Calculated properties

scandium gallium oxide (Sc4Ga2O) in I4/mmm, tetragonal, (1 0 0) surface plane, 6.3 Å thick film / r2SCAN+D3(BJ)-ATM / surface formation energy 1.61 J m-2
Sc-Pt-Cu compound ScPtCu in I4mm, tetragonal, (1 1 0) surface plane, 9.5 Å thick film / DFT (PBEsol) / surface formation energy 1.32 J m-2
Y-Pd-Zn-Al compound Y4PdZn2Al in R-3m, rhombohedral, (10-10) surface plane, 4.3 Å thick film / r2SCAN+SOC (remark: doubtful: it includes the strain energy of another functional's geometry) / surface formation energy 1.25 J m-2
Ca3SeC3 in P-6m2, hexagonal, (11-20) surface plane, 10.1 Å thick film / r2SCAN+D3(BJ)-ATM / surface formation energy 1.07 J m-2
Ti-Mo compound Ti4Mo3 in C2/m, monoclinic, (1 1 0) surface plane, 8.0 Å thick film / HSE06 hybrid DFT (remark: doubtful: it includes the strain energy of another functional's geometry) / surface formation energy 2.38 J m-2
InAlTe2 in R3m, (11-20) surface, 10.1 Å film / BEEF-vdW (remark: doubtful: it includes the strain energy of another functional's geometry) / surface formation energy 0.28 J m-2
Hf-Cu compound HfCu2 in I4/mmm, tetragonal, (1 1 0) surface plane, 9.2 Å thick film / r2SCAN meta-GGA / surface formation energy 1.61 J m-2
Zr3NbC2N2 in P-6m2, hexagonal, (11-20) surface plane, 7.9 Å thick film / PET-OMat-S (machine-learned potential) / surface formation energy 2.47 J m-2
Zr3GaO in Cmcm, (100) surface, 6.9 Å film / DFT (PBEsol) / surface formation energy 2.03 J m-2
MgYNiCu in F-43m, (110) surface, 11.4 Å film / OFR2 (remark: doubtful: it includes the strain energy of another functional's geometry) / surface formation energy 1.16 J m-2
zirconium niobium molybdenum nitride (ZrNb2MoN4) in P3m1, trigonal, (11-20) surface plane, 6.0 Å thick film / DFT (PBEsol) / surface formation energy 2.38 J m-2
rock salt TaC, (0 0 1) surface plane, 4.4 Å thick film / r2SCAN meta-GGA / surface formation energy 1.82 J m-2; vs measured: TaC (phase not stated): mean surface energy 1.29 J/m² (1373 K)